When SiF4(ads) → SiF3(ads) + F(ads) over F-precovered (12.3 per nm²) Ru/Si-terminated RuSi(110) of the CsCl type (supercell area of 0.97 nm²) is calculated with rev-vdW-DF2 (remark: this method missed its lab check on clean surfaces' barriers; the layer has a lower arrangement that the search missed; the surface itself rearranges; counts from the reactant's rearranged layer; may include a further rebuilding of the surface), the Ea,app (from the gas-phase reactant) is 1.74 eV.
When Y on Ge's site next to Y on Ge's site in alpha-quartz GeO2 [P3121] (charge -1, spin 1/2, about C1 symmetry, nucleus: O with 2 Ge at 1.73 to 1.80 Å, 2.53 Å from the atom with the most spin) is calculated with HSE06 (remark: this charge is never the stable one), the principal component of A(¹⁷O) with the smallest absolute value is 13.0 MHz, the ¹⁷O HFC principal value Aii (second largest in magnitude) is -13.3 MHz, the ¹⁷O principal hyperfine coupling constant (largest in magnitude) is 13.4 MHz and the core-polarisation term of the isotropic ¹⁷O HFCC is 7.08 MHz.
When S on the Si site at the tetragonal MoSi2(110)/O-terminated α-quartz SiO2(0001) coincidence interface (area per solute 1.59 nm², supercell with 9:7 surface cells, rotation angle 19°, in-plane strains in SiO2 of 4.4% and 4%) is calculated with PBEsol (remark: not checked against measurements; an idealized interface, with no sites tried inside the SiO2; the partner has distorted), the energy of the solute at its most stable segregation site minus that on a substitutional site in bulk MoSi2 is -1.98 eV.
We ran HSE06 (partly with r2SCAN force constants) + T-matrix and Boltzmann transport on S on Ge's site in zinc-blende GeSi [F-43m] (ordered model, neutral) (remark: the same calculation in r2SCAN missed its lab check; rough, as its electronic state depends on the k-points; the real, disordered material conducts heat much less well; rough, as a distortion around the defect is nearly unstable; the force constants are rough) and found that its lattice thermal conductivity at 300 K for a defect concentration of 1 × 10¹⁷ cm⁻³ is 128 W/mK, its κL at 300 K with 1 × 10¹⁸ defects/cm³ is 105 W/mK, its lattice thermal conductivity (LTC) with 1 × 10^19 defects/cm^3 at T = 300 K is 63.4 W/mK and its κph (T = 300 K, N_def = 1 × 10²⁰ cm⁻³) is 24.1 W/mK.
We ran binary-encounter-Bethe (BEB) theory on Hartree-Fock orbitals with an ωB97M-V threshold on gaseous COI2 (name: diiodooxocarbon) (remark: this method missed its lab check) and found that its peak value of the total electron ionisation cross-section Q_ion is 12.3 Å².
When an O atom (bonded to 4 In; 3.11 Å from the defect) at interstitial H (charge -1; as H on metal; nearest metals Zn at 1.8 Å, In at 1.9 Å, Ga at 2.6 Å, Ga at 3.0 Å and In at 3.0 Å) in amorphous In-Ga-Zn oxide (In:Ga:Zn = 3:2:1) is calculated with r2SCAN (remark: such values missed their lab check; a learned potential made the glass; usually not the lowest form at this charge), the ¹⁷O quadrupole coupling C_Q (eQV_zz/h) is 2.47 MHz and the EFG tensor asymmetry is 0.35.
When Ga on Si's site in Ni2Si [Pnma] is calculated with optB86b-vdW on r2SCAN geometries (remark: not checked against measurements), the solution energy of Ga relative to bulk Ga and bulk Si is 0.43 eV.
When the oxidation of the Ge–Sn bond in the GeSn cluster model GeH2(OH)-SnH3 by H2O2 in aqueous solution (concerted oxidation pathway, an alternative to the lowest one located, 3 additional explicit waters, etchant concentration 1 mol/L) is calculated with ωB97M-V/C-PCM//B3LYP-D4 (remark: this method missed its lab check), the Gibbs energy of activation at 25 °C taken as the largest increase from the reactants or any preceding minimum is 134.1 kJ mol⁻¹.